## ZrSiO4 (I41/amd), Nb on Zr's site
HSE06 results
remark: this method missed its lab check on levels
luminescence band width at 300 K for capture of a hole by the defect with charge 0: 0.72 eV

## tetragonal P42/nmc ZrO2 with Sc substituting 6.25% of the cation sites and Cl substituting 3.12% of the anion sites, fully relaxed Zr30Sc2O62Cl2 supercell, one special quasi-random structure
LDA results
remark: the same calculation in r2SCAN+rVV10 missed its lab check; the tetragonal cell is distorted, and is tetragonal only on average; linear only in small fields; functionals disagree widely
average clamped static dielectric constant: 44.3
lowest principal clamped static permittivity ε^S: 20.5
intermediate principal clamped static permittivity ε^S: 44.6
largest eigenvalue of the static dielectric tensor at fixed strain: 67.9

## O vacancy plus added NH near the interface between amorphous HfO2 and the amorphous In2O3 beneath it, a-In2O3 side of interface 1, d = 0.6 Å
TASK results
remark: one site in one model; a metastable level in HSE06; the glass itself may hold the carrier; the passivant doesn't stay bonded at the defect; the defect moves or rebonds away from this site; includes a wider rearrangement of the stack; the same calculation in HSE06 missed its lab check
+5/+4 trap level above the valence band edge of amorphous In2O3: 1.12 eV
+4/+3 trap level above the valence band edge of amorphous In2O3: 0.48 eV

## F-43m InSb containing 2.3×10²⁰ cm⁻³ of Sn_In defects (1.56% of In sites), periodic impurity array (q = 0), undoped r2SCAN+rVV10 latt. params., w/o SOC
r2SCAN results
remark: the same calculation in HSE06 missed its lab check; the sampled k-points may miss some valleys
optical gap widening in a charged cell of the undoped host with as many extra electrons and a uniform positive background: 0.886 eV
optical effective mass for the same electron doping modelled by a uniform neutralising background instead of dopants: 0.160 m0
bare plasma energy of the jellium-doped host at the same electron density: 1.39 eV